formula  symmetry  case  theory  result
NpTe  Fm-3m  Br substituting for Te, 1 in 16  HSE06  net magnetic moment of the simulation cell (spin only) 69.72 μ_B; largest local spin magnetic moment μ_spin 4.098 μ_B
Ni1 Ru4 Zr5(110) surface  No. 123  t_film = 9.1 Å  HSE06  DOS within ~0.2 eV of E_F 0.571 states/eV per atom
Ir1 Sc1 Ti1  -  thin (001)-oriented layer, ~8 Å thick, indexed on the ordered crystal's axes  HSE06  theoretical VBM–CBM gap 0.00 eV
Ga1 In2 Mg6  No. 71  -  MS-PBEl  DOS within ~0.4 eV of E_F 0.354 states/eV per atom